Computed values

r²SCAN+rVV10 gives the etch step (*O)3SiF + Cl(g) → (*O)2SiClF + *O• (Cl• breaking the Si-O back bond, from the Si side) on α-cristobalite SiO<sub>2</sub>(101) with a surface fluorine density of 4.9 nm⁻² (1.63 nm² cell) (remark: so low a frequency is only rough) a lower limit of the transition-state imaginary vibrational frequency of 188 1/cm.